When the (100) surface of Ti4NiGe3 (space group I4/mcm) (9.7 Å film) is calculated with DFT (PBEsol), the E_surf is 2.2 J/m^2. When LiHTe (space group Pmc21, no. 26) is calculated with DFT (LDA), the ΔHf is -0.5 eV atom⁻¹. When a neutral As vacancy (site 1 of 2) in Al7P5As2 (space group R3m) (56-atom cell) is calculated with MS0 (remark: doubtful), the net spin magnetisation per cell is 1 μB. When the (100) surface of SrB2C2 (space group P4/mbm) (8.1 Å film) is calculated with DFT (PBEsol), the E_surf is 2.1 J/m^2. We ran DFT (LDA) on MgZnSi2As4 (space group Ama2, no. 40) and found that its calculated bandgap energy is 0.0 eV. When the (100) surface of Cs2MgBr4 (space group I4/mmm) (8.0 Å film) is calculated with DFT (LDA), the E_surf is 0.2 J/m^2. We ran MS1 on the Pt-Au-Bi compound PtAuBi2 (space group R-3m, no. 166) and found that its N(E) within ~0.4 eV of EF is 0.415 states/eV per atom. When the point defect Ta_Nb in Ti-Nb-Rh compound Ti4Nb4Rh (space group I4/mmm, no. 139) (1 in 12) is calculated with PET-MAD-S 1.6 (machine-learned potential), the substitution energy E_sub is 0.1 eV.